Calculated properties

CaCuO2 (calcium copper oxide) (P4/mmm), tantalum substitutional on calcium, 1-in-8 replacement
functional: DFT (r2SCAN)
remark: doubtful: the result may have an error that comes from the set-up or the analysis
avg. dopant–NN distance (8 neighbors): 2.197 Å

Hf2Ta2AlC3 (hafnium tantalum aluminum carbide) (P6_3/mmc)
functional: HISS
DOS near E_F (about ±0.4 eV): 0.207 states/eV per atom

Fe3B2 (iron boride) (P4/mbm), (101) facet, 7.5 Å thick layer
functional: DFT (PBEsol)
magnetic moment per atom: 1.01 μB/atom

In-Sn compound In4Sn5 (C2/m)
functional: PET-MAD-S 1.6 (machine-learned potential)
remark: doubtful: it relaxed to a cell whose proportions differ from the given one's by over 8%
volume per atom: 26.7 Å^3/atom

Na2CdSnS4 (sodium cadmium tin sulfide) (I-4), strontium substitutional on sodium (site 2 of 2), 1-in-8 replacement
functional: DFT (PBEsol)
ΔE_sub: -0.94 eV

Hg2Zn5S6Te (R3m)
functional: r2SCAN0
calculated largest spacing between adjacent energy levels near the Fermi level: 1.146 eV
calculated energy gap between occupied and unoccupied states: 1.146 eV

Al3NP2 (Imm2), carbon substitutional on nitrogen, 1-in-9 replacement
functional: hybrid DFT (HSE06)
remark: doubtful: it includes the strain energy of another functional's geometry
ΔE_sub: 3.24 eV

YZr5Zn6 (Immm), (001) surface, 7.1 Å film
functional: HISS
DOS near E_F (about ±0.2 eV): 0.659 states/eV per atom

Ti-Co compound Ti3Co (Cmcm), palladium substitutional on cobalt, 1-in-6 replacement
functional: HSE12s
DOS near E_F (about ±0.4 eV): 0.825 states/eV per atom

Ba-Au compound Ba3Au4 (R-3), neutral gold vacancy defect (site 3 of 3), supercell of 28 atoms
functional: r2SCAN+D3(BJ)-ATM+SOC
DOS near E_F (about ±0.4 eV): 0.569 states/eV per atom

CrAl (Fd-3m), Fe substituting for Cr, 1 in 16
functional: PBEsol+DMFT
largest persistent d-electron local moment in the paramagnet: 0.746 Bohr magnetons
largest equal-time local magnetic moment of any d shell: 2.209 Bohr magnetons

TaBSe (R-3m), sheet, 1 layer
functional: DFT (r2SCAN)
remark: doubtful: it includes the strain energy of another functional's geometry
ΔH_f: -0.86 eV/atom

Y4ScSe7 (yttrium scandium selenide) (Cm), neutral antisite scandium on the yttrium sublattice (site 3 of 4), 36-atom supercell, referenced to the pure elements
functional: DFT (LDA)
remark: doubtful: it includes the strain energy of another functional's geometry
E_form: 1.00 eV

SrNiS2O (Cmcm)
functional: TASK
DOS near E_F (about ±0.4 eV): 0.437 states/eV per atom

Hf2ZrS4Te2 (P-3m1), neutral tellurium vacancy defect, 36-atom supercell, referenced to the pure elements
functional: MS-PBEl
remark: doubtful: it includes the strain energy of another functional's geometry
E_form: 2.71 eV

Ta5W (P4/mmm), (110) surface, 4.6 Å film
functional: r2SCAN+SOC
work function Φ: 4.68 eV

HfNb3C2N2 (Cm), (010) surface, 4.6 Å film
functional: DFT (r2SCAN)
DOS near E_F (about ±0.2 eV): 0.659 states/eV per atom

ordered Sn0.125Ge0.75Si0.125 (Cm), neutral tin vacancy defect (next to 2 Ge and 2 Si), supercell of 32 atoms
functional: revTPSS
DOS near E_F (about ±0.4 eV): 0.161 states/eV per atom

RuSe2 (C2/m), sheet, 3 layers
functional: HSE06+D3
VBM depth below vacuum: 5.30 eV

Sc4Tl3InSe8 (scandium thallium indium selenide) (R-3m)
functional: DFT (PBEsol)
polycrystalline shear modulus in the Voigt-Reuss-Hill approximation: 28.77 GPa
isotropic Young's modulus in the Voigt–Reuss–Hill (VRH) scheme: 72.27 GPa
stiffness matrix element C11: 85.91 GPa
stiffness matrix element C12: 24.83 GPa
stiffness matrix element C13: 32.80 GPa
stiffness matrix element C33: 92.38 GPa

RbAu3Si (R3m), (11-20) surface, 10.2 Å film
functional: DFT (PBEsol)
surface formation energy: 0.60 J m⁻²

Nb-Rh compound Nb3Rh7 (C2/m), (100) facet, 20.6 Å thick layer
functional: hybrid DFT (HSE06)
work function Φ: 4.02 eV

Al5P3AsSb (R3m)
functional: hybrid DFT (HSE06)
ΔH_f: -0.57 eV/atom

Y4Cd2MgZnAs4O4 (I-42m)
functional: DFT (r2SCAN)
electron effective mass: 1.05 mₑ